Simulation summary

NaFeO₂ in C2/m, No. 12 / GGA-PBEsol / ⟨d⟩ from the Fe site to its 4 NNs 2.002 Å